Computed values

We ran r2SCAN on (N2)_i in a-InGaO (In:Ga = 1:2) (charge 0, as an N2 molecule, with N bonded to In at 2.62 Å, and N bonded to no metal) (remark: a learned potential made the glass) and found that its length of the N-N bond is 1.101 Å, its maximum harmonic wavenumber ν̃_max of the defect atoms, host held fixed is 2305 cm-1 and its avg. Bader charge per atom of that N is -0.07 e.